Task: estimate the PBEsol on r2SCAN geometries result for Ta in solid solution in osmium (P6₃/mmc) (remark: the same calculation in r2SCAN missed its lab check on differences between solutes).
Answer: Q_vac (equilibrium, from the most stable site) 6.56 eV

Task: estimate the r2SCAN with semicore states result for an O atom (bonded to 2 Ga and 2 Zn at 1.89 to 2.50 Å) in amorphous InGaZnO_x (In/Ga/Zn molar ratio 1/3/6) (pristine, quenched model 6) (remark: such values missed their lab check; a learned potential made the glass).
Answer: ¹⁷O quadrupole coupling C_Q (eQV_zz/h) -2.67 MHz

Q: What does binary-encounter-Bethe (BEB) theory on G0W0 levels//ωB97X-D3(BJ) give for gaseous BMe2(dmp) (name: (3-dimethylaminopropyl)dimethylborane) (remark: not checked against measurements)?
A: The electron energy at which the ionization cross section peaks is 72 eV.

Task: estimate the r2SCAN-D4//ωB97X-D3(BJ) result for the gas-phase ion-pair formation e⁻ + Co(iPr-amd)2 → Co(iPr-amd)⁺ + iPr-amd⁻ + e⁻ (iPr-amd: N,N'-diisopropylacetamidinato) (remark: not checked against measurements).
Answer: thermodynamic threshold energy at 0 K 8.05 eV